First-principles data

We ran PBEsol on a neutral S vacancy defect (site 2 of 2) in BiY6As2S3 (P-1) (36 atoms per supercell) and found that its density of states within about 0.4 eV of the Fermi level is 0.352 states/eV per atom.
We ran r2SCAN on a neutral native Sc interstitial in intermetallic MgSc14Hf (P4/mmm) (32 atoms per supercell) and found that its density of states within about 0.4 eV of the Fermi level is 1.421 states/eV per atom.
When Pb at the Zr position in Nb3ZrC2N2 (P4/mmm) (1/4 substitution) is calculated with r2SCAN, the density of states within about 0.4 eV of the Fermi level is 0.357 states/eV per atom.
We ran PBEsol on tantalum hafnium oxide (Ta3HfO8) (Pmmm) and found that its density of states within about 0.4 eV of the Fermi level is 0.404 states/eV per atom.
When Cu4Sr2GeAs3 (P-4m2) is calculated with N12, the density of states within about 0.4 eV of the Fermi level is 0.318 states/eV per atom.
We ran HISS on a neutral native Y interstitial in Y8Ge3PS4 (R-3m) (32 atoms per supercell) and found that its density of states within about 0.4 eV of the Fermi level is 0.185 states/eV per atom.
We ran HSE12s on Mg at the Sc position in intermetallic Sc2Ni3Zn (P63/mmc) (1/12 substitution) and found that its density of states within about 0.4 eV of the Fermi level is 0.442 states/eV per atom.
When intermetallic Sc2Pt3Al (R-3m) is calculated with HSE06, the density of states within about 0.4 eV of the Fermi level is 0.377 states/eV per atom.
When intermetallic Pd5Sn2 (C2/c) is calculated with r2SCAN, the density of states within about 0.4 eV of the Fermi level is 0.356 states/eV per atom.
We ran PBEsol on Sn3Sc8GeN2 (Amm2) and found that its density of states within about 0.4 eV of the Fermi level is 0.640 states/eV per atom and its energy of mixing from Sc4Sn2N and Sc4Ge2N in the I4/mmm structure is 10.47 meV/atom.
We ran r2SCAN on Zr8C3N4 (C2/m) and found that its density of states within about 0.4 eV of the Fermi level is 0.250 states/eV per atom.
When a neutral Sb vacancy defect in niobium gallium antimonide (Nb5GaSb2) (C2/c) (32 atoms per supercell) is calculated with PBEsol, the density of states within about 0.4 eV of the Fermi level is 0.668 states/eV per atom.
We ran HSE06 on B at the C position (next to 2 Hf and 4 V) in hafnium vanadium carbide (Hf2VC3) (I4/mmm) (1/15 substitution) and found that its density of states within about 0.4 eV of the Fermi level is 0.190 states/eV per atom.
When palladium tin telluride (Pd6Sn2Te) (P-62m) is calculated with r2SCAN+rVV10, the density of states within about 0.4 eV of the Fermi level is 0.350 states/eV per atom.
When W substituting for Bi in Pd3Bi2S2 (I213) (1 in 8) is calculated with r2SCAN+SOC, the density of states within about 0.4 eV of the Fermi level is 0.446 states/eV per atom.
When Ti8Si2CN3 (Cm) is calculated with HSEsol, the density of states within about 0.4 eV of the Fermi level is 0.338 states/eV per atom and the energy of mixing from Ti4SiN2 and Ti4SiC2 in the Cmcm structure is -8.217 meV/atom.
We ran rVV10 on Bi2Te3-type indium sesquitelluride and found that its density of states within about 0.4 eV of the Fermi level is 0.405 states/eV per atom.
When a neutral P vacancy defect (site 1 of 2) in Ga3In3P2Sb4 (Cm) (36 atoms per supercell) is calculated with HSE06, the density of states within about 0.4 eV of the Fermi level is 0.193 states/eV per atom.
When intermetallic Ni2InBi3 (P42/mcm) is calculated with r2SCAN+rVV10, the density of states within about 0.4 eV of the Fermi level is 0.505 states/eV per atom.
When O at the N position (next to 4 V and 2 W) in W2V2CN3 (Fmm2) (1/9 substitution) is calculated with AM05, the density of states within about 0.4 eV of the Fermi level is 0.398 states/eV per atom.
We ran HSE06 on intermetallic ScCo2Al (Pm-3m) and found that its density of states within about 0.4 eV of the Fermi level is 0.296 states/eV per atom.
We ran LDA on CsCl-type cobalt monoaluminide and found that its density of states within about 0.4 eV of the Fermi level is 0.484 states/eV per atom.
When C at the N position (next to 3 V and 3 Zr) in zirconium titanium vanadium nitride (ZrTiVN3) (P3m1) (16.7% C doping) is calculated with LDA, the density of states within about 0.4 eV of the Fermi level is 0.488 states/eV per atom.
We ran PBEsol on a neutral N interstitial in Ta3Ti2VC6 (P-1) (24-atom cell) and found that its density of states within about 0.4 eV of the Fermi level is 0.337 states/eV per atom.
When Au3GaAl2 (P21/m) is calculated with LDA, the density of states within about 0.4 eV of the Fermi level is 0.269 states/eV per atom.
When a neutral Ti-on-Pt antisite (site 3 of 3) in Ti2RuPt5 (Pbam) (32-atom cell) is calculated with PBEsol, the density of states within about 0.4 eV of the Fermi level is 0.541 states/eV per atom.
When Pb at the Al position (5-fold site) in barium magnesium aluminum germanide (Ba2MgAl3Ge4) (C222) (1/9 substitution) is calculated with PBEsol, the density of states within about 0.4 eV of the Fermi level is 0.330 states/eV per atom.
We ran HSE06 on SnTi4SiN2 (P-6m2) and found that its density of states within about 0.4 eV of the Fermi level is 0.437 states/eV per atom.
We ran r2SCAN on intermetallic La2Ir4InGa3 (P-4m2) and found that its density of states within about 0.4 eV of the Fermi level is 0.450 states/eV per atom.
When a neutral Ca vacancy defect in intermetallic CaCu2In (Pmma) (32 atoms per supercell) is calculated with PBEsol, the density of states within about 0.4 eV of the Fermi level is 0.418 states/eV per atom.
We ran PBEsol on a neutral native Si interstitial in Ge4SiC (I-4m2) (30 atoms per supercell) and found that its density of states within about 0.4 eV of the Fermi level is 0.086 states/eV per atom.
We ran HSE06 on intermetallic W2ReMoSn2 (Cmcm) and found that its density of states within about 0.4 eV of the Fermi level is 0.338 states/eV per atom.